{"compound": "OH/H-terminated Ge(100)-(2×1) (one of each per dimer, all OH on the same side of the dimer row)", "system": "surface Ge atom (bonded to 3 Ge, and to C of the adsorbate; 1.6 Å below the adsorbate-free surface's top heavy atom) beside reacted InMe3 (split into C2H6In (on O) and CH3 (on Ge)), adsorbed at a surface density of 0.78 × 10¹⁴ per cm²", "method": "r²SCAN on r²SCAN+rVV10 geometries", "remark": "other products may be lower", "ground-state Bader charge of Ge [e]": 0.40, "Bader atomic charge q(Ge) in the core-hole final state, hole charge counted [e]": 0.07}
{"compound": "alpha-quartz GeO2", "space_group": "P3121", "system": "vacancy of O next to interstitial H, charge -1, atom: Ge with 3 O at 1.78 to 1.80 Å and 1 Ge at 2.51 Å, 1.5 Å from the defect", "method": "r2SCAN", "remark": "the vacancy's electrons may be shared out unevenly", "ground-state Bader charge of Ge [e]": 1.79, "change in Ge Bader charge relative to the perfect crystal [e]": -0.73}
{"compound": "tetragonal Ta4N5", "space_group": "I4/m, #87", "system": "germanium interstitial (Ge_i)", "method": "r2SCAN", "QTAIM atomic charge q(Ge) [e]": 1.92, "Ge site moment, m(Ge) [Bohr magnetons]": 0, "trace of the relaxation volume tensor [Å³]": 7.1, "nearest Ge–N separation [Å]": 2.04}
{"compound": "bixbyite indium oxide", "system": "complex of a magnesium-on-indium substitution and a germanium-on-indium substitution (Mg_In–Ge_In), charge 0, on the In site with 6 O at 2.18 Å and the In site with 6 O at 2.13 to 2.23 Å, atom: Ge with 6 O at 1.91 to 2.00 Å, part of the defect", "method": "r2SCAN", "ground-state Bader charge of Ge [e]": 2.45}